DFT results

We ran r2SCAN+D4 on Ta3S2 [I4/mmm] and found that its theoretical bandgap is 0.00 eV.
When Sc2Si2O7 [P21/m] is calculated with HSE06, the theoretical bandgap is 6.61 eV.